Computed values

[BEEF-vdW] Ti₅Zn₂Al [I4/mmm], (100) face, 9.9 Å thin film: computed band gap = 0.00 eV
[DFT (PBEsol)] MgHg₃SeTe₃ [Pmm2]: density = 6.940 g/cm³, mean distance to the nearest neighbour = 2.725 Å, lattice constant a = 4.531 Å, lattice constant b = 9.026 Å, lattice constant c = 6.364 Å, mean distance from Hg to its 4 nearest neighbours = 2.791 Å